| Formula | Symmetry | Method | Remark | Highest optical phonon frequency at Γ [cm-1] |
|---|---|---|---|---|
| PbZn<sub>4</sub>Te<sub>2</sub>Se<sub>3</sub> | #8 | HSE06 | without LO-TO splitting | 217 |